Computed values

formula & symmetry & system & functional & result \\
\hline
MgSnPAs & I2$_1$2$_1$2$_1$, No. 24 & - & DFT (r2SCAN) & V/N 26.2 Å3/atom \\
Ca$_3$PdCu & P2$_1$/m, No. 11 & - & PET-OMAD-S (machine-learned potential) & wavenumber of the lowest-lying optical phonon at the Brillouin zone centre (negative if imaginary) 59.93 cm-1 \\
SnZrO$_3$ & Amm2, No. 38 & +0.5% isotropic strain within the (010) plane & hybrid DFT (HSE06) & V/N 14.6 Å3/atom \\
Nb$_3$Cu & Pm$\bar{3}$n, No. 223 & - & hybrid DFT (HSE06) & ΔE$_f$ 0.12 eV per atom \\
LiGa$_3$ & Pm$\bar{3}$m, No. 221 & - & DFT (PBEsol) & crystal density 5.646 g cm⁻³; mean nearest-neighbor separation 2.822 Å; lattice constant a 3.991 Å; average Li-site bond length (12 nearest neighbors) 2.822 Å \\
MgAg$_5$Al$_4$ & P4/mmm, No. 123 & in the unit cell of MgPd$_5$Al$_4$ & r2SCAN-L & calculated band gap 0.00 eV \\
Li$_6$AsBi & P$\bar{6}$m2, No. 187 & - & hybrid DFT (HSE06) & ΔE$_f$ -0.70 eV per atom \\
Sr$_2$Zr$_3$O$_8$ & C2/m, No. 12 & - & MACE-MPA-0 (machine-learned potential) & wavenumber of the lowest-lying optical phonon at the Brillouin zone centre (negative if imaginary) 88.21 cm-1 \\
LaIrCoO$_6$ & P312, No. 149 & P = 8 GPa & GAM & total magnetic moment per atom 0.33 μ_B/atom \\
La2Ir4GePb3 & P-4m2 & - & DFT (PBEsol) & DOS near E$_F$ (about ±0.2 eV) 0.573 states/eV per atom \\
NaCl-type GaAs & - & in the unit cell of GaP & DFT (r2SCAN) & mean nearest-neighbor separation 2.559 Å; average As-site bond length (6 nearest neighbors) 2.559 Å \\
Ca$_3$PbSe$_4$ & Imma, No. 74 & - & PET-OMat-S (machine-learned potential) & bulk elastic modulus 48 GPa \\
Zr$_4$NbCN$_4$ & R3m, No. 160 & +1.2% isotropic strain within the (0001) plane & DFT (r2SCAN) & V/N 12.2 Å3/atom \\
Ti$_3$PtS$_8$ & R$\bar{3}$m, No. 166 & - & GW (G0W0@HSE06) & calculated minimum direct band gap 1.019 eV \\
CoCrH$_6$ & R$\bar{3}$, No. 148 & - & HSE03 & total magnetic moment per atom 0.38 μ_B/atom \\
Nb$_7$Ru & I4/mmm, No. 139 & - & r2SCAN-L & DOS near E$_F$ (about ±0.2 eV) 0.856 states/eV per atom \\